Calculated properties

| Formula | Symmetry | Theory | Shear modulus [GPa] | Young's modulus [GPa] |
|---|---|---|---|---|
| BaMg10Al2 | #69 | r2SCAN | 29 | 69 |
| NaAlSe2 | #140 | r2SCAN | 12 | 32 |
| Zr3O | #167 | r2SCAN+rVV10 | 66 | 172 |
| Y6SbSe4 | #63 | r2SCAN+rVV10 | 39 | 100 |